amorphous InGaZnO4 of low density (5.24 g/cm³), In atom (bonded to 5 O; 2.64 Å from the defect) at interstitial H (charge +1; as a hydroxyl; nearest metals Zn at 2.6 Å, In at 2.6 Å, In at 2.7 Å, Zn at 2.9 Å and Zn at 3.1 Å) / r2SCAN (remark: such values missed their lab check, which had only other elements; a learned potential made the glass) / nuclear quadrupole interaction constant C_Q(¹¹⁵In) -144 MHz / asymmetry parameter η of the electric field gradient tensor 0.54
amorphous InGaZnO_x (In/Ga/Zn molar ratio 10/1/1), In atom (bonded to 5 O; 3.61 Å from the defect) at interstitial H (charge +1; as a hydroxyl; nearest metals In at 2.6 Å, In at 2.7 Å, In at 2.7 Å, Ga at 2.9 Å and In at 3.0 Å) / r2SCAN (remark: such values missed their lab check, which had only other elements; a learned potential made the glass) / nuclear quadrupole interaction constant C_Q(¹¹⁵In) 232 MHz / asymmetry parameter η of the electric field gradient tensor 0.31
amorphous InGaZnO_x (In/Ga/Zn molar ratio 4/2/3), In atom (bonded to 6 O; 2.77 Å from the defect) at interstitial H (charge +1; as a hydroxyl; nearest metals Zn at 2.3 Å, Zn at 2.6 Å, Zn at 2.7 Å, In at 2.8 Å and In at 2.8 Å) / HSE06 on r2SCAN geometries (remark: such values missed their lab check, which had only other elements; a learned potential made the glass) / nuclear quadrupole interaction constant C_Q(¹¹⁵In) -170 MHz
amorphous InGaZnO_x (In/Ga/Zn molar ratio 4/1/1), In atom (bonded to 6 O; 2.66 Å from the defect) at interstitial H (charge +1; as a hydroxyl; nearest metals In at 2.7 Å, In at 2.7 Å, In at 2.8 Å, In at 3.0 Å and In at 3.1 Å) / LAK on r2SCAN geometries (remark: such values missed their lab check, which had only other elements; a learned potential made the glass; the structure isn't a minimum in HSE06; includes a lasting rearrangement of the glass) / nuclear quadrupole interaction constant C_Q(¹¹⁵In) 142 MHz